Simulation summary

compound; symmetry; case; functional; remark; result; measured
orthorhombic ZnCdMgTe3 (010); #44; 8.9-Å-thick slab; r²SCAN; -; electron affinity 3.41 eV; -
BeCd3S2Te2; R3m; -; GGA-PBEsol; -; calculated HOMO-LUMO gap 0.090 eV; -
monoclinic Nb2TeSeS2; #6; -; r²SCAN+D3(BJ); doubtful: it includes the strain energy of another functional's geometry; E_form -0.99 eV atom⁻¹; -
hexagonal Y2MgN; #194; point defect Ni_Mg, substituted fraction x = 1/8; GGA-PBEsol; -; substitution energy 1.03 eV; -
hexagonal PtNbGe; #187; -; GGA-PBEsol; -; bulk modulus B 213 GPa; -
SrSnO3; R-3c; (11-20) surface, 5.8 Å film; r²SCAN; -; calculated band-gap energy 2.35 eV; bulk SrSnO3 (Pnma): band gap = 4.0 eV (approximate value)
rhombohedral CuAgBa2 (11-20); #160; 4.6-Å-thick slab; HSE; doubtful: it includes the strain energy of another functional's geometry; surface energy 0.46 J m-2; -
orthorhombic AlHf2Si2 (100); #71; 9.6-Å-thick slab; r²SCAN+rVV10+SOC; -; near-Fermi-level density of states (DOS, window half-width ≈ 0.2 eV) 0.464 states/eV per atom; -
rhombohedral ZnPbTe2; #160; two-dimensional crystal, 3 monolayers; r²SCAN+D3(BJ); -; energy of cleavage 0.27 J m-2; -
half-Heusler RhHfAs; -; -; r²SCAN; -; electron effective mass 0.22 m₀; -
orthorhombic In5PAs3Sb (010); #44; 8.7-Å-thick slab; r²SCAN; -; "avg. NN distance r_NN 2.623 Å; slab thickness d between the centres of the outermost atoms 7.519 Å; minimum distance between any two atoms 2.528 Å"; -
cubic MgBa2H6 (111); #225; 4.6-Å-thick slab; HSE06+BSE; -; "E_b (lowest direct exciton) 1.509 eV; energy of the first bright exciton 2.744 eV"; -
monoclinic PdSeO3; #12; two-dimensional crystal, 3 monolayers; HISS; -; "calculated smallest valence-to-conduction band gap at the same k-point 3.325 eV; hole eff. mass (directional harmonic avg.) 2.101 m₀"; -
hexagonal SnPtLu; #189; -; r²SCAN; -; near-Fermi-level density of states (DOS, window half-width ≈ 0.2 eV) 0.296 states/eV per atom; -
monoclinic AlScY4O9; #14; -; GGA-PBEsol; -; "avg. distance from Al to its 4 NNs 1.768 Å; avg. distance from Sc to its 4 NNs 1.938 Å"; -
trigonal In3Ru2Sc3; #157; neutral point defect Va_Sc, 24-site supercell, all Δμ = 0 relative to the elemental phases; optPBE-vdW; doubtful: it includes the strain energy of another functional's geometry; E_form 2.91 eV; -